Simulation summary

crystal	system	theory	remark	static permittivity perpendicular to c (at fixed strain)	static permittivity along c (at fixed strain)
AlN (wurtzite), Gd content 16.7% of cation sites	(0001) film at +3% biaxial strain, one quasi-random Al40Gd8N48 cell	DFT (r2SCAN)	not checked against measurements	10.04	12.25